r2SCAN with spin–orbit coupling run on gamma-Ca2O4Si, p-type carriers finished: Seebeck coefficient S at T = 900 K and doping concentration 1e+18 cm⁻³ = 819 uV/K, Seebeck coefficient S at T = 900 K and doping concentration 1e+19 cm⁻³ = 621 uV/K, Seebeck coefficient S at T = 900 K and doping concentration 1e+20 cm⁻³ = 422 uV/K, Seebeck coefficient S at T = 900 K and doping concentration 1e+21 cm⁻³ = 226 uV/K
HSE06 with spin–orbit coupling run on BaO8Si3Zn (P-1, no. 2), conduction electrons finished: Seebeck coefficient S at T = 900 K and doping concentration 1e+18 cm⁻³ = -540 uV/K, Seebeck coefficient S at T = 900 K and doping concentration 1e+19 cm⁻³ = -344 uV/K, Seebeck coefficient S at T = 900 K and doping concentration 1e+20 cm⁻³ = -161 uV/K
HSE06 with spin–orbit coupling run on Bi2O6Sr (P6_3/mcm, no. 193), conduction electrons finished: Seebeck coefficient S at T = 900 K and doping concentration 1e+18 cm⁻³ = -536 uV/K, Seebeck coefficient S at T = 900 K and doping concentration 1e+19 cm⁻³ = -339 uV/K, Seebeck coefficient S at T = 900 K and doping concentration 1e+20 cm⁻³ = -160 uV/K
HSE06 with spin–orbit coupling run on AsInS3 (Cmc2_1, no. 36), p-type carriers finished: Seebeck coefficient S at T = 900 K and doping concentration 1e+18 cm⁻³ = 711 uV/K, Seebeck coefficient S at T = 900 K and doping concentration 1e+19 cm⁻³ = 514 uV/K, Seebeck coefficient S at T = 900 K and doping concentration 1e+20 cm⁻³ = 317 uV/K, Seebeck coefficient S at T = 900 K and doping concentration 1e+21 cm⁻³ = 130 uV/K
r2SCAN with spin–orbit coupling run on InO4V (I4_1/amd, no. 141), p-type carriers finished: Seebeck coefficient S at T = 900 K and doping concentration 1e+18 cm⁻³ = 825 uV/K, Seebeck coefficient S at T = 900 K and doping concentration 1e+19 cm⁻³ = 627 uV/K, Seebeck coefficient S at T = 900 K and doping concentration 1e+20 cm⁻³ = 429 uV/K, Seebeck coefficient S at T = 900 K and doping concentration 1e+21 cm⁻³ = 239 uV/K
r2SCAN with spin–orbit coupling run on Ag2F7MgSc (Imm2, no. 44), conduction electrons finished: Seebeck coefficient S at T = 900 K and doping concentration 1e+18 cm⁻³ = -573 uV/K, Seebeck coefficient S at T = 900 K and doping concentration 1e+19 cm⁻³ = -376 uV/K, Seebeck coefficient S at T = 900 K and doping concentration 1e+20 cm⁻³ = -188 uV/K
HSE06 with spin–orbit coupling run on KMgSb (P4/nmm), electrons finished: Seebeck coefficient S at T = 900 K and doping concentration 1e+18 cm⁻³ = -563 uV/K, Seebeck coefficient S at T = 900 K and doping concentration 1e+19 cm⁻³ = -368 uV/K, Seebeck coefficient S at T = 900 K and doping concentration 1e+20 cm⁻³ = -202 uV/K, Seebeck coefficient S at T = 900 K and doping concentration 1e+21 cm⁻³ = -118 uV/K
r2SCAN with spin–orbit coupling run on O7SnTiY2 (Imma, no. 74), p-type carriers finished: Seebeck coefficient S at T = 900 K and doping concentration 1e+18 cm⁻³ = 831 uV/K, Seebeck coefficient S at T = 900 K and doping concentration 1e+19 cm⁻³ = 633 uV/K, Seebeck coefficient S at T = 900 K and doping concentration 1e+20 cm⁻³ = 435 uV/K, Seebeck coefficient S at T = 900 K and doping concentration 1e+21 cm⁻³ = 244 uV/K
HSE06 with spin–orbit coupling run on Ca2CrN3 (P-1, no. 2), p-type carriers finished: Seebeck coefficient S at T = 900 K and doping concentration 1e+18 cm⁻³ = 782 uV/K, Seebeck coefficient S at T = 900 K and doping concentration 1e+19 cm⁻³ = 583 uV/K, Seebeck coefficient S at T = 900 K and doping concentration 1e+20 cm⁻³ = 385 uV/K, Seebeck coefficient S at T = 900 K and doping concentration 1e+21 cm⁻³ = 184 uV/K
HSE06 with spin–orbit coupling run on Cu2HgS3SeSi (Cm, no. 8), conduction electrons finished: Seebeck coefficient S at T = 900 K and doping concentration 1e+18 cm⁻³ = -450 uV/K, Seebeck coefficient S at T = 900 K and doping concentration 1e+19 cm⁻³ = -260 uV/K, Seebeck coefficient S at T = 900 K and doping concentration 1e+20 cm⁻³ = -129 uV/K
HSE06 with spin–orbit coupling run on HgMgSe4Zn2 (I-42m, no. 121), p-type carriers finished: Seebeck coefficient S at T = 900 K and doping concentration 1e+18 cm⁻³ = 690 uV/K, Seebeck coefficient S at T = 900 K and doping concentration 1e+19 cm⁻³ = 492 uV/K, Seebeck coefficient S at T = 900 K and doping concentration 1e+20 cm⁻³ = 300 uV/K, Seebeck coefficient S at T = 900 K and doping concentration 1e+21 cm⁻³ = 138 uV/K
r2SCAN with spin–orbit coupling run on InTa3O9 (P21/m), electrons finished: Seebeck coefficient S at T = 900 K and doping concentration 1e+18 cm⁻³ = -674 uV/K, Seebeck coefficient S at T = 900 K and doping concentration 1e+19 cm⁻³ = -476 uV/K, Seebeck coefficient S at T = 900 K and doping concentration 1e+20 cm⁻³ = -284 uV/K, Seebeck coefficient S at T = 900 K and doping concentration 1e+21 cm⁻³ = -120 uV/K